First-principles data

According to r2SCAN on r2SCAN+rVV10 geometries, an O atom (bonded to H and O) of intact adsorbed H2O2 on clean W(110) (adsorbed at a surface density of 0.88 × 10¹⁴ per cm²) (remark: at best metastable, as a reacted form is lower) has a Bader charge of O (ground state) of -0.62 e, a Bader charge of O (with the core hole, counting its charge) of -0.57 e and an adsorbate's gain of Bader electrons with the core hole (which overstates the charge transfer) of 0.96. At the r2SCAN level, the (Ca_Zr + Ti_Zr) complex in baddeleyite (ZrO2) (q = -2) shows a Bader charge of O (one atom 4.2 Å from the defect's centre) of -1.36 e and a Bader charge of Zr (one atom 4.2 Å from the defect's centre) of 2.63 e. According to r2SCAN, O bound to the Nb vacancy in NbSi2 (P6222) (O in 3-fold Si coordination) has a Bader charge of O of -1.73 e and a Bader volume of O of 11.6 Å³. According to r2SCAN on r2SCAN+rVV10 geometries, an O atom (bonded to 2 H, and to Hf of the surface; donating 2 H bonds to O) of intact adsorbed H2O on OH-terminated m-HfO2(001) (7.6 bridging OH nm⁻²) (adsorbed at a surface density of 0.95 × 10¹⁴ per cm²) has a Bader charge of O (ground state) of -1.33 e, a Bader charge of O (with the core hole, counting its charge) of -1.04 e and an adsorbate's gain of Bader electrons with the core hole (which overstates the charge transfer) of 0.20. At the r2SCAN on r2SCAN+rVV10 geometries level, an O atom (in a molecule with no bond to the surface; bonded to C and Si; accepting an H bond from O; one of 3 alike) of intact adsorbed Si(nPr)(OMe)3 on α-cristobalite SiO2(101) with 4.9 single silanols per nm² (coverage 0.61 per nm²) shows a Bader charge of O (ground state) of -1.39 e, a Bader charge of O (with the core hole, counting its charge) of -0.79 e, an adsorbate's gain of Bader electrons with the core hole (which overstates the charge transfer) of 0.08 and a range of the initial-state O 1s shifts over the like atoms (highest less lowest) of 0.21 eV. At the r2SCAN on r2SCAN+rVV10 geometries level, a surface O atom (bonded to 2 Ga, and to Hf of the adsorbate; 0.1 Å below the adsorbate-free surface's top heavy atom; one of 2 alike) beside intact adsorbed Hf(NMe2)4 on clean β-Ga2O3(010) surface (adsorbed at a surface density of 0.73 × 10¹⁴ per cm²) (remark: the surface is metastable, as it has a lower form; partly dissociated, with a bond stretched by over 18%; a bond of the surface opens) shows a Bader charge of O (ground state) of -1.29 e, a Bader charge of O (with the core hole, counting its charge) of -0.79 e and a range of the initial-state O 1s shifts over the like atoms (highest less lowest) of 0.14 eV. According to r2SCAN on r2SCAN+rVV10 geometries, a surface O atom (bonded to H and Ge, and to Mo of the adsorbate; donating an H bond to O; 0.1 Å below the adsorbate-free surface's top heavy atom) beside intact adsorbed MoO2Cl2 on Ge(100)-(2×1), with one OH and one H on each dimer, and every OH on the same side of the row (coverage 0.78 per nm²) has a Bader charge of O (ground state) of -1.25 e and a Bader charge of O (with the core hole, counting its charge) of -0.86 e. According to r2SCAN, the (P_Si + V_O) complex in HfSiO4 (I41/amd) (charge +1, atom: O with 1 P at 1.60 Å and 2 Hf at 2.27 Å, 1.6 Å from the defect) has a Bader charge of O (ground state) of -1.47 e and a change in the Bader charge of O (from the perfect crystal) of 0.01 e. According to r2SCAN, the (Hf_La + V_La) complex in A-type La2O3 (net charge 0, at the O lattice position having 4 La atoms 2.37 to 2.45 Å away) has a Bader charge of O (one atom 4.1 Å from the defect's centre) of -1.36 e, a Bader charge of O (one atom 4.5 Å from the defect's centre) of -1.33 e and a Bader charge of O (one atom 5.2 Å from the defect's centre) of -1.41 e. At the r2SCAN on r2SCAN+rVV10 geometries level, a surface O atom (bonded to Al, and to W of the adsorbate; 0.5 Å below the adsorbate-free surface's top heavy atom) beside the adsorbed product of the step O-H* + WF6 → O-WF5* + HF on amorphous Al2O3 surface with OH at an areal density of 7.2 nm⁻² (adsorbed at a surface density of 0.90 × 10¹⁴ per cm²) (remark: one small patch, and a learned potential made the glass; the surface is metastable, as it has a lower form; the product may have lower forms) shows a Bader charge of O (ground state) of -1.11 e and a Bader charge of O (with the core hole, counting its charge) of -0.70 e. At the r2SCAN on r2SCAN+rVV10 geometries level, a surface O atom (bonded to Zn, and to Sn of the adsorbate; 0.7 Å above the adsorbate-free surface's top heavy atom) beside the adsorbed product of the step O-H* + Sn(tBu)(NMe2)3 → O-Sn(tBu)(NMe2)2* + HNMe2 on hydroxylated (0001) surface of wurtzite ZnO with 5.6 bridging OH groups per nm² (adsorbed at a surface density of 0.92 × 10¹⁴ per cm²) (remark: the slab has an unscreened polarization field; the product may have lower forms) shows a Bader charge of O (ground state) of -1.25 e and a Bader charge of O (with the core hole, counting its charge) of -0.77 e. According to r2SCAN on r2SCAN+rVV10 geometries, an O atom (in C5H7O2; bonded to C, and to Si of the surface; one of 2 alike) of reacted acetylacetone (enol) (split into C5H7O2 (on C and Si) and H (on C)) on bare 4H-SiC(11-20) (adsorbed at a surface density of 0.93 × 10¹⁴ per cm²) (remark: other products may be lower) has a Bader charge of O (ground state) of -1.41 e, a Bader charge of O (with the core hole, counting its charge) of -0.81 e, an adsorbate's gain of Bader electrons with the core hole (which overstates the charge transfer) of 0.26 and a range of the initial-state O 1s shifts over the like atoms (highest less lowest) of 0.09 eV. According to r2SCAN on r2SCAN+rVV10 geometries, an O atom (bonded to H and C; donating an H bond to O) of intact adsorbed hexafluoroacetylacetone (enol) on clean (110)-oriented InP surface (adsorbed at a surface density of 0.68 × 10¹⁴ per cm²) has a Bader charge of O (ground state) of -1.21 e, a Bader charge of O (with the core hole, counting its charge) of -0.75 e and an adsorbate's gain of Bader electrons with the core hole (which overstates the charge transfer) of 0.40. At the r2SCAN level, the (La_Zr + V_O) complex in HfZrO4 (Pc) (polar o-phase, (001) planes stacked Hf/Zr/Hf/Zr, q = +1, O site with 2 × d(Zr–O) of 2.04–2.16 Å and 1 × d(Hf–O) of 2.13 Å) shows a Bader charge of O (one atom 3.7 Å from the defect's centre) of -1.35 e, a Bader charge of O (mean over 2 atoms 4.8 Å from the defect's centre) of -1.33 e, a Bader charge of O (one atom 4.9 Å from the defect's centre) of -1.32 e and a Bader charge of Hf (one atom 5.3 Å from the defect's centre) of 2.66 e. According to r2SCAN, Nb on Ti's site in tetragonal SrTiO3 (I4/mcm) (charge +1) has a Bader charge of O (mean over 6 atoms 2.0 Å from the defect's centre) of -1.31 e, a Bader charge of Sr (mean over 8 atoms 3.4 Å from the defect's centre) of 1.63 e, a Bader charge of Ti (one atom 3.9 Å from the defect's centre) of 2.30 e and a Bader charge of O (mean over 2 atoms 4.3 Å from the defect's centre) of -1.30 e. At the r2SCAN level, O on P's site next to O on P's site in zinc-blende GaP (F-43m) (charge -2, atom: O with 3 Ga at 1.94 to 1.99 Å, part of the defect) shows a Bader charge of O (ground state) of -1.16 e. At the r2SCAN on r2SCAN+rVV10 geometries level, an O atom (bonded to H and C) of intact adsorbed acetic acid on bare Si(111), with adatoms and rest atoms (2×2) (coverage 0.65 per nm²) (remark: the real surface's full reconstruction is left out; at best metastable, as a reacted form is lower; a bond of the surface opens) shows a Bader charge of O (ground state) of -1.21 e, a Bader charge of O (with the core hole, counting its charge) of -0.77 e and an adsorbate's gain of Bader electrons with the core hole (which overstates the charge transfer) of 0.27. At the r2SCAN level, the point defect Cd_Ge in rutile GeO2 (P42/mnm) (charge -2, atom: O with 2 Ge at 1.79 to 1.80 Å and 1 Cd at 2.14 Å, 2.1 Å from the defect) shows a Bader charge of O (ground state) of -1.31 e and a change in the Bader charge of O (from the perfect crystal) of -0.02 e. According to r2SCAN on r2SCAN+rVV10 geometries, a surface O atom (bonded to 3 Mo, and to W of the adsorbate; 0.2 Å above the adsorbate-free surface's top heavy atom) beside intact adsorbed WCl5 on O(2×1)/Mo(110) with threefold-hollow adsorption at θ_O = 0.5 (adsorbed at a surface density of 0.89 × 10¹⁴ per cm²) (remark: partly dissociated, with a bond stretched by over 18%; at best metastable, as a reacted form is lower; may include a change of magnetic state) has a Bader charge of O (with the core hole, counting its charge) of -0.80 e. At the r2SCAN level, B on Mg's site next to F on O's site in MgO (Fm-3m) (charge 0) shows a Bader charge of O (mean over 2 atoms 2.2 Å from the defect's centre) of -1.69 e, a Bader charge of Mg (mean over 2 atoms 2.3 Å from the defect's centre) of 1.66 e, a Bader charge of Mg (mean over 2 atoms 2.5 Å from the defect's centre) of 1.67 e, a Bader charge of O (mean over 2 atoms 2.6 Å from the defect's centre) of -1.64 e, a Bader charge of Mg (one atom 3.2 Å from the defect's centre) of 1.65 e and a Bader charge of O (one atom 3.3 Å from the defect's centre) of -1.64 e. According to r2SCAN, the (F_O + V_O) complex in ZrSiO4 (I41/amd) (q = +1) has a Bader charge of O (one atom 5.0 Å from the defect's centre) of -1.46 e. At the r2SCAN on r2SCAN+rVV10 geometries level, a surface O atom (bonded to Ir, and to W of the adsorbate; 0.8 Å above the adsorbate-free surface's top heavy atom) beside reacted WOCl4 (split into Cl3OW (on Ir and O) and Cl (on Ir)) on Ir(111)-(2×2) with 0.25 ML of O in fcc sites (adsorbed at a surface density of 0.98 × 10¹⁴ per cm²) (remark: other products may be lower) shows a Bader charge of O (ground state) of -0.87 e and a Bader charge of O (with the core hole, counting its charge) of -0.64 e. At the r2SCAN level, the (Al_Ti + Y_Ti) complex in anatase TiO2 (I41/amd) (q = -2) shows a Bader charge of O (one atom 3.1 Å from the defect's centre) of -1.20 e, a Bader charge of O (one atom 3.3 Å from the defect's centre) of -1.27 e, a Bader charge of O (one atom 3.6 Å from the defect's centre) of -1.20 e, a Bader charge of Ti (mean over 2 atoms 4.1 Å from the defect's centre) of 2.32 e and a Bader charge of Ti (one atom 4.8 Å from the defect's centre) of 2.31 e. According to r2SCAN, the (K_Sn + H_i) complex in α-SnO (q = 0) has a Bader charge of O (one atom 3.4 Å from the defect's centre) of -1.31 e, a Bader charge of Sn (mean over 2 atoms 4.0 Å from the defect's centre) of 1.32 e, a Bader charge of O (one atom 4.1 Å from the defect's centre) of -1.32 e, a Bader charge of Sn (one atom 4.3 Å from the defect's centre) of 1.31 e, a Bader charge of Sn (one atom 4.5 Å from the defect's centre) of 1.32 e and a Bader charge of Sn (one atom 4.7 Å from the defect's centre) of 1.31 e.